We ran LAK on Al5P4As (space group I-4m2, tetragonal) (remark: doubtful) and found that its mean electron effective mass is 0.38 m_e.
We ran DFT-LDA on CaNb2O6 (space group Pbcn) (-0.75% biaxial strain in the (001) plane) (remark: doubtful) and found that its mean electron effective mass is 3.66 m_e.
We ran GLLB-SC on Ca3P2 (space group P-3m1, trigonal) (-1% [11-20] uniaxial strain) and found that its mean electron effective mass is 0.66 m_e.
We ran GGA-PBEsol on GeSi3 (space group Cm) (remark: doubtful) and found that its mean electron effective mass is 0.29 m_e.
We ran GGA-PBEsol on SnOsSe (space group Pmn21, orthorhombic) and found that its mean electron effective mass is 0.66 m_e.
When hexagonal CdCsBr3 is calculated with GGA-PBE, the mean electron effective mass is 0.32 m_e.
We ran GLLB-SC on SrGa2Se4 (space group Cccm) and found that its mean electron effective mass is 0.39 m_e.
When a sheet of Sn3S2Se4 (+1.6% biaxial strain in its plane) is calculated with GGA-PBEsol (remark: doubtful), the mean electron effective mass is 0.33 m_e.
We ran r²SCAN+D3(BJ) on HgZn6Te7 (space group R3m, rhombohedral) and found that its mean electron effective mass is 0.08 m_e.
When NbLuO4 (space group P-4m2, tetragonal) is calculated with vdW-DF2 (remark: doubtful), the mean electron effective mass is 0.62 m_e.
We ran SCAN on Ruddlesden-Popper SnSr2O4 (space group I4/mmm, tetragonal) and found that its mean electron effective mass is 0.36 m_e.
We ran GGA-PBE on cubic perovskite AlLaO3 (-1.5% [110] uniaxial strain) and found that its mean electron effective mass is 0.56 m_e.
When BaSrTi2O6 (space group P4mm) (+3% biaxial strain in the (001) plane) is calculated with WC, the mean electron effective mass is 0.59 m_e.
When CaMg2PBi (space group P3m1) (+1.2% biaxial strain in the (11-20) plane) is calculated with GGA-PBEsol (remark: doubtful), the mean electron effective mass is 0.12 m_e.
When Ti3SrBa2O9 (space group P-3m1, trigonal) is calculated with vdW-DF2, the mean electron effective mass is 0.62 m_e.
We ran r²SCAN on Zr2HfBa3O9 (space group Cmmm, orthorhombic) and found that its mean electron effective mass is 0.51 m_e.
We ran GGA-PBE on příbramite (CuSbSe2) (-1.5% (001) biaxial strain) and found that its mean electron effective mass is 0.48 m_e.
We ran GGA-PBEsol on AlScN2 (space group P3m1, trigonal) (at a pressure of 5 GPa) (remark: doubtful) and found that its mean electron effective mass is 0.77 m_e.
When Mo4S7Se (space group P3m1, trigonal) (at a pressure of 1 GPa) is calculated with GLLB-SC, the mean electron effective mass is 0.63 m_e.
We ran SCAN on TaAu3S2Te2 (space group Cmm2, orthorhombic) (-0.8% (010) biaxial strain) and found that its mean electron effective mass is 0.24 m_e.
When hexagonal Na3Sb is calculated with PBE+D3, the mean electron effective mass is 0.07 m_e.
We ran GGA-PBEsol on InScYN3 (space group I4mm, tetragonal) (+1% (100) biaxial strain) (remark: doubtful) and found that its mean electron effective mass is 0.28 m_e.
We ran GGA-PBE on C2Si5 (space group Imma, orthorhombic) (remark: doubtful) and found that its mean electron effective mass is 0.33 m_e.
We ran WC on SnPSe3 (space group C2/m, monoclinic) and found that its mean electron effective mass is 0.20 m_e.
We ran GGA-PBEsol on AlInYN3 (space group P3m1, trigonal) (-3% (0001) biaxial strain) and found that its mean electron effective mass is 0.42 m_e.
We ran r²SCAN on AlGaO3 (space group Pnma) and found that its mean electron effective mass is 0.31 m_e.
When GeSi2 (space group P-3m1, trigonal) (+2% (0001) biaxial strain) is calculated with GGA-PBEsol, the mean electron effective mass is 0.28 m_e.
When GaSc2InN4 (space group I-4m2, tetragonal) (+1.5% [100]/[001] shear strain) is calculated with GGA-PBE, the mean electron effective mass is 0.27 m_e.
We ran GGA-PBEsol on Ba2CaWO6 (space group Fm-3m) (+1.6% biaxial strain in the (001) plane, other dimensions held) (remark: doubtful) and found that its mean electron effective mass is 0.82 m_e.
When AuNaBr2 (space group R-3m, rhombohedral) (at a pressure of 0.5 GPa) is calculated with r²SCAN, the mean electron effective mass is 0.27 m_e.
We ran mBJ on GeC3O8 (space group C2, monoclinic) and found that its mean electron effective mass is 1.06 m_e.
When HfTiPb2O6 (space group P4/mmm, tetragonal) is calculated with r²SCAN (remark: doubtful), the mean electron effective mass is 0.80 m_e.